AgCuSn [P3m1] by MACE-MPA-0 (machine-learned potential) → heat of formation 0.16 eV/atom
trigonal TiSiO4 (titanium orthosilicate) [P-3m1, #164] by PBEsol → calculated smallest direct gap 3.318 eV
orthorhombic NbO8TiV2 [Pmmm, #47], at 20 GPa by PBEsol → longest V–X distance (X = first-shell neighbor) 1.925 Å, relative volume change -6.967 %
B2 PtAl [Pm-3m] by PBEsol → electronic DOS in a window of about ±0.2 eV centered on the Fermi energy 0.337 states/eV per atom, ⟨v_F⟩ 9.354 10⁵ m/s, total-energy difference E − E_P213 112.3 meV per atom